C5FeO5 [C2/c, no. 15] (under 1.5 GPa pressure) was studied in r2SCAN+rVV10, where its mean electron mass equals 3.33 electron masses.

NbOBrI2 [C2/m, no. 12] (under biaxial strain of -0.5% in the (010) plane) was studied in rev-vdW-DF2, where its mean electron mass equals 2.32 electron masses.

BiTeF [P3m1, no. 156] was studied in r2SCAN+D3(BJ) (remark: doubtful: two programs disagree under rev-vdW-DF2), where its mean electron mass equals 0.24 electron masses.

Within PBEsol, Li6PO5I [F-43m, no. 216] (under biaxial strain of +3% in the (001) plane) is found to have a mean electron mass of 0.51 electron masses.

GaSiSbN4 [R3] was studied in r2SCAN, where its mean electron mass equals 0.33 electron masses.

Cs2AuH5 [I4mm, no. 107] (under biaxial strain of -2% in the (001) plane) was studied in HSE03, where its mean electron mass equals 0.73 electron masses.

CsNaBr2 [P4/nmm] (on the lattice of CsAgBr2) was studied in PBEsol+D3(BJ), where its mean electron mass equals 0.32 electron masses.

CdBH5 [C2/c, no. 15] (under biaxial strain of -0.5% in the (001) plane) was studied in HSE06, where its mean electron mass equals 0.60 electron masses.

MgAlInSiO6 [R3, no. 146] was studied in PBEsol, where its mean electron mass equals 0.35 electron masses.

Within PBEsol, In3AlGaP2As3 [Pm, no. 6] (uniaxially strained by -0.8% along [001]) (remark: doubtful: the gap is so narrow that the bands may be inverted) is found to have a mean electron mass of 0.04 electron masses.

Within mBEEF, CsAsS3 [Immm, no. 71] is found to have a mean electron mass of 1.81 electron masses.

Within r2SCAN, K2LiAgBr2Cl2 [Pmm2, no. 25] is found to have a mean electron mass of 0.41 electron masses.